DFT-PBEsol run on In2NP (P3m1), neutral nitrogen-site vacancy (V_N), supercell size: 36 atoms finished: electronic DOS in a window of about ±0.4 eV centered on the Fermi energy = 0.172 states/eV per atom
rVV10 run on Ta2Mo2SSe7 (P3m1), neutral molybdenum-site vacancy (V_Mo) (site 2 of 2), supercell size: 36 atoms finished: electronic DOS in a window of about ±0.4 eV centered on the Fermi energy = 0.609 states/eV per atom
DFT-PBEsol run on lanthanum disilicide (LaSi2) (Fddd) finished: electronic DOS in a window of about ±0.4 eV centered on the Fermi energy = 0.519 states/eV per atom
DFT (LDA) run on La3In4Cl (I4/mcm) finished: electronic DOS in a window of about ±0.4 eV centered on the Fermi energy = 0.424 states/eV per atom